Task: estimate the RPBE on r²SCAN geometries result for vacancy-mediated K diffusion in AlNi [Pm3̄m, cubic] (replacing aluminum, with an aluminum-site vacancy as its partner) (remark: not checked against measurements; in the lowest pair an atom of Ni has filled the Al vacancy and left its own site empty).
Answer: solute-vacancy binding energy (positive if they attract) 0.98 eV

Task: estimate the PBEsol on r²SCAN geometries result for vacancy-mediated Mo diffusion in Al₃Nb [I4/mmm, tetragonal] (from substitutional Mo on the Al sublattice plus an Al vacancy, the most stable pair having Mo on an Nb site) (remark: not checked against measurements; the host rearranges differently round the pair and the lone vacancy).
Answer: solute-vacancy binding energy (positive if they attract) 0.94 eV

Q: What does PBEsol on r²SCAN geometries give for vacancy-mediated Zn diffusion in AlOs [Pm3̄m, cubic] (replacing aluminum, with an aluminum-site vacancy as its partner) (remark: not checked against measurements; in the lowest pair an atom of Os has filled the Al vacancy and left its own site empty)?
A: The solute-vacancy binding energy (positive if they attract) is 0.24 eV.

Task: estimate the RPBE on r²SCAN geometries result for vacancy-mediated Pd diffusion in RuSi [Pm3̄m, cubic] (replacing silicon, with a silicon-site vacancy as its partner) (remark: not checked against measurements; may not be converged with the cell's size).
Answer: solute-vacancy binding energy (positive if they attract) -0.11 eV

Task: estimate the optB86b-vdW on r²SCAN geometries result for vacancy-mediated Ag diffusion in Pd₂Si [P6̄2m, hexagonal] (replacing palladium, with a palladium-site vacancy as its partner) (remark: not checked against measurements).
Answer: solute-vacancy binding energy (positive if they attract) 0.09 eV

Q: What does PBEsol on r²SCAN geometries give for vacancy-mediated Zr diffusion in Mo₂C [Pbcn, orthorhombic] (substituting for Mo, with an Mo vacancy partner, cell setting a < c < b) (remark: not checked against measurements)?
A: The solute-vacancy binding energy (positive if they attract) is 0.05 eV.

Task: estimate the RPBE on r²SCAN geometries result for vacancy-mediated La diffusion in Re [P6₃/mmc, hexagonal] (replacing rhenium, with a rhenium-site vacancy as its partner) (remark: not checked against measurements; may not be converged with the cell's size).
Answer: solute-vacancy binding energy (positive if they attract) 1.90 eV

Task: estimate the RPBE on r²SCAN geometries result for Bi migration by the vacancy mechanism in TiN [Fm-3m] (on Ti's site, paired with a vacancy of Ti) (remark: not checked against measurements).
Answer: solute-vacancy binding energy (positive if they attract) 0.45 eV

Task: estimate the r2SCAN meta-GGA result for vacancy-mediated Ag diffusion in VN [P6̄m2, hexagonal] (replacing nitrogen, with a nitrogen-site vacancy as its partner) (remark: not checked against measurements; the host rearranges differently round the pair and the lone vacancy).
Answer: solute-vacancy binding energy (positive if they attract) 0.99 eV

Task: estimate the PBEsol on r²SCAN geometries result for vacancy-mediated Ge diffusion in NbB₂ [P6/mmm, hexagonal] (replacing niobium, with a niobium-site vacancy as its partner) (remark: not checked against measurements).
Answer: solute-vacancy binding energy (positive if they attract) 0.11 eV

Task: estimate the PBEsol on r²SCAN geometries result for Fe migration by the vacancy mechanism in IrSi [Pnma] (on Ir's site, paired with a vacancy of Ir, axes b < a < c) (remark: not checked against measurements).
Answer: solute-vacancy binding energy (positive if they attract) 0.01 eV

Task: estimate the RPBE on r²SCAN geometries result for Au migration by the vacancy mechanism in NbN [P-6m2] (on Nb's site, paired with a vacancy of Nb) (remark: not checked against measurements).
Answer: solute-vacancy binding energy (positive if they attract) 0.36 eV

Task: estimate the optB86b-vdW on r²SCAN geometries result for vacancy-mediated Ca diffusion in Al₃Ni₂ [P3̄m1, trigonal] (replacing nickel, with a nickel-site vacancy as its partner) (remark: not checked against measurements; the host rearranges differently round the pair and the lone vacancy; in the lowest pair an atom of Al has filled the Ni vacancy and left its own site empty).
Answer: solute-vacancy binding energy (positive if they attract) 2.40 eV

Q: What does PBEsol on r²SCAN geometries give for vacancy-mediated Ni diffusion in AlIr [Pm3̄m, cubic] (replacing aluminum, with an aluminum-site vacancy as its partner) (remark: not checked against measurements; may not be converged with the cell's size)?
A: The solute-vacancy binding energy (positive if they attract) is -0.27 eV.

Task: estimate the RPBE on r²SCAN geometries result for vacancy-mediated Ga diffusion in Ni₃Si [Pm3̄m, cubic] (replacing nickel, with a nickel-site vacancy as its partner) (remark: not checked against measurements).
Answer: solute-vacancy binding energy (positive if they attract) 0.21 eV

Task: estimate the optB86b-vdW on r²SCAN geometries result for vacancy-mediated Cd diffusion in ZrC [Fm3̄m, cubic] (replacing carbon, with a carbon-site vacancy as its partner) (remark: not checked against measurements).
Answer: solute-vacancy binding energy (positive if they attract) 0.12 eV